wurtzite BeO in P63mc, Ga migration by the vacancy mechanism, path: the lowest for long-range travel within one plane, on Be's site, paired with a vacancy of Be, charge -1; hybrid DFT (HSE06) (remark: not checked against measurements); barrier height for migration: 1.85 eV